DFT results

* Fe7 Os2 Y3 (R-3m, rhombohedral): r2SCAN meta-GGA ΔHf 0.0 eV atom⁻¹
* Sc2Ir2B (Imma): r2SCAN meta-GGA ΔHf -0.9 eV atom⁻¹
* LiNi2O4 (Fd-3m): r2SCAN meta-GGA ΔHf -1.3 eV atom⁻¹
* Sc2Re (I4/mcm): r2SCAN meta-GGA ΔHf -0.1 eV atom⁻¹
* Ba2 Mg1 N3 Sm1 (P-1, triclinic): r2SCAN meta-GGA ΔHf -0.9 eV atom⁻¹
* MgW2CoP4 (P-6m2): r2SCAN+rVV10 ΔHf -0.5 eV atom⁻¹
* Mo1 O6 Y1 Zn2 (C2/m, monoclinic): r2SCAN meta-GGA ΔHf -2.3 eV atom⁻¹
* C11b FeAl2, without spin polarization: r2SCAN meta-GGA ΔHf -0.3 eV atom⁻¹; vs lab value: FeAl2 (P-1): formation enthalpy -18.9 kcal/mol, or -0.273 eV/atom (298 K)
* La2 Th3 (R-3m, rhombohedral): r2SCAN+rVV10 ΔHf 0.0 eV atom⁻¹
* Si(CN)F3 (R3m): r2SCAN+D4 ΔHf -2.0 eV atom⁻¹
* N2 Sc4 Zr1 (Imm2, orthorhombic): r2SCAN meta-GGA ΔHf -1.2 eV atom⁻¹
* Al3C2 (C2/c): r2SCAN meta-GGA ΔHf -0.2 eV atom⁻¹
* Ir1 O5 P2 (C2/c, monoclinic): r2SCAN+rVV10 ΔHf -1.6 eV atom⁻¹
* Nb2 O5 Zr1 (P-1, triclinic): r2SCAN+rVV10 ΔHf -3.0 eV atom⁻¹
* GeMoO4 (Pc): r2SCAN meta-GGA ΔHf -1.9 eV atom⁻¹
* Ag2 Cu1 O4 P1 (P21/c, monoclinic): r2SCAN+rVV10 ΔHf -1.3 eV atom⁻¹
* Al3Si4Sb3 (Imm2): r2SCAN+rVV10 ΔHf 0.0 eV atom⁻¹
* Al2 C3 Nb1 (R-3m, rhombohedral): r2SCAN+rVV10 ΔHf -0.1 eV atom⁻¹
* Mo3 V5 Zr4 (P-6m2, hexagonal): r2SCAN meta-GGA ΔHf 0.0 eV atom⁻¹
* Fe1 Ga1 O6 Rh2 (P-6m2, hexagonal): r2SCAN+U ΔHf -1.4 eV atom⁻¹
* Hf2 Ti5 (R-3m, rhombohedral): r2SCAN meta-GGA ΔHf 0.0 eV atom⁻¹
* Ta3Al3Bi4 (Cm): r2SCAN+rVV10 ΔHf -0.1 eV atom⁻¹
* CuHfO3 (P63mc): r2SCAN+U ΔHf -2.5 eV atom⁻¹
* ordered LiIn0.5Al0.5Te2 (Pc, monoclinic): r2SCAN+rVV10 ΔHf -0.8 eV atom⁻¹
* Mn1 Ta1 (R-3m, rhombohedral): r2SCAN meta-GGA ΔHf -0.1 eV atom⁻¹
* In2 Mg3 N4 (Pna21, orthorhombic), without spin polarization: r2SCAN meta-GGA ΔHf -0.5 eV atom⁻¹
* Au1 Hf1 O5 Ti1 (P1, triclinic): r2SCAN+U ΔHf -2.7 eV atom⁻¹
* Ag1 Co5 O8 (I-4m2, tetragonal): r2SCAN+U ΔHf -1.1 eV atom⁻¹
* BaPbO2 (C2/c): r2SCANh ΔHf -2.0 eV atom⁻¹
* Ga2 S6 Si1 Zn1 (Fdd2, orthorhombic): r2SCAN+rVV10 ΔHf -0.8 eV atom⁻¹
* Cu2 Hg2 O5 Sn1 (C2/c, monoclinic): r2SCAN+rVV10 ΔHf -0.8 eV atom⁻¹
* Ce1 H6 Y2 (I4/mmm, tetragonal): r2SCAN meta-GGA ΔHf -0.8 eV atom⁻¹